DFT results

According to PBEsol, a (010) slab of monoclinic IrNi₅ (Cm, No. 8) (3.8 Å thick film) has a net magnetic moment μ of 0.73 Bohr magnetons per atom.

At the r2SCAN+rVV10 level, the (10-10) surface of Cu2FeAlO4 (P-3m1) (4.9 Å film) shows a net magnetic moment μ of 0.62 Bohr magnetons per atom.

At the PBEsol level, a (110) slab of bcc elemental iron (11.8 Å thick film) shows a net magnetic moment μ of 2.25 Bohr magnetons per atom.

At the PBEsol level, SmRh (Pm-3m) shows a net magnetic moment μ of 2.71 Bohr magnetons per atom.

At the r2SCAN level, orthorhombic ZrMnGe (Pnma, No. 62) shows a net magnetic moment μ of 0.98 Bohr magnetons per atom.

According to MS2, Ta3V3SiGe2 (P-62m) has a net magnetic moment μ of 0.42 Bohr magnetons per atom.

At the mBEEF level, orthorhombic chromium antimony trisulfide (Pnma, No. 62) shows a net magnetic moment μ of 0.60 Bohr magnetons per atom.

At the HSE06+D3(BJ) level, HfVSe4 (P21/m) (remark: doubtful: the cells may be in different spin or electronic states, so their differences needn't come from the stated change) shows a net magnetic moment μ of 0.20 Bohr magnetons per atom.